Computed values

An inhibitor layer of trimethoxy(propyl)silane (bound by Si(nPr)(OMe)3 → SiC6H15O3* + ½ H2) on Cu(111) (clean surface) (1.48 nm² cell) was studied in r²SCAN+rVV10 (remark: this method missed its lab check on layers' densities and losses; this layer may not form), where its reaction energy per added molecule from 0 to 0.7 per nm² equals -0.35 eV and its reaction energy per added molecule from 0.7 to 1.3 per nm² equals -0.28 eV.

An inhibitor layer of butanethiol (bound by BuSH + NH2* → C4H9S* + NH3) on α-cristobalite SiO₂(101) with a surface NH₂ density of 4.9 nm⁻² (1.63 nm² cell) was studied in r²SCAN+rVV10 (remark: this method missed its lab check on layers' densities and losses; the slab has a lower form; this layer may not form), where its reaction energy per added molecule from 0 to 0.6 per nm² equals -0.20 eV, its reaction energy per added molecule from 0.6 to 1.2 per nm² equals -0.23 eV, its reaction energy per added molecule from 1.2 to 1.8 per nm² equals -0.25 eV, its reaction energy per added molecule from 1.8 to 2.5 per nm² equals -0.10 eV, its reaction energy per added molecule from 2.5 to 3.1 per nm² equals -0.20 eV and its reaction energy per added molecule from 3.1 to 3.7 per nm² equals -0.26 eV.

Within BEEF-vdW on rev-vdW-DF2 geometries, an ordered monolayer of C6H6O (R-OH → RO* + H*, R = phenyl, H* on a surface anion) on bare α-Al2O3(0001) (remark: not checked against measurements; a small difference, which magnifies errors) is found to have a reaction energy ΔE_r per molecule inserted into the monolayer (from 2.56 to 3.41 molecules/nm², negative if downhill) of -1.9 eV and a reaction energy ΔE_r per molecule inserted into the monolayer (from 3.41 to 5.11 molecules/nm², negative if downhill) of -1.4 eV.